PBEsol (partly with r²SCAN force constants) + T-matrix and Boltzmann transport predicts that interstitial C in zinc-blende GeSi in F-43m (ordered model, charge +1, 1 unpaired electron, no free-carrier scattering, 1e20 defects/cm³) (remark: the same calculation in r2SCAN missed its lab check on dopants that give free carriers; leaves out scattering by the defect's spin or reorientation; from a small supercell, whose images affect the defect strongly; the real, disordered material conducts heat much less well) has a LTC at room temperature with the defect modelled as massless and altering only the interatomic force constants of 38.2 W/m-K.
RPBE ΔSCF on r²SCAN+rVV10 geometries predicts that a surface Ti atom (bonded to 5 N, and to O of the adsorbate; 0.1 Å below the adsorbate-free surface's top heavy atom) beside intact adsorbed COS on bare TiN(100) (coverage 0.86 per nm²) (remark: its lab check passed, but had no case like this) has a XPS chemical shift of Ti 2p3/2 from the substrate component of 0.19 eV.
r²SCAN+rVV10 predicts that the band of the O-H stretch of weakly hydrogen-bonded OH bonded to Si (the lower in wavenumber of 2 such; one mode per cell) at the reacting site before the step Zr-O-H* + HfCl4 → Zr-O-HfCl3* + HCl (earlier: ZrCl4 binds at O-H and loses Cl as HCl, then H2O replaces the grafted group's Cl with OH, releasing HCl (three times)) on α-cristobalite SiO2(101) with 4.9 single silanols per nm² (1.6 nm² cell) has a ⟨d⟩ of the stretching bonds of 0.969 Å, an axial component of the bond's Cartesian interatomic force constant of 46.9 eV/Å² and a H-bond contact distance between H and O of 2.30 Å.
harmonic transition-state theory on RPBE//rev-vdW-DF2 gives the reaction Rh(hfac)(CO)2* → Rh(hfac)(CO)* + CO* on Rh(111) precovered with 4.5 C2H5 per nm² (1.57 nm² cell, hfac: hexafluoroacetylacetonate) (remark: may be too fast, as any rise to the separated fragments isn't counted) a log₁₀ of the reaction probability per gas-surface collision at 300 °C, without blocking by the layer of -16.3.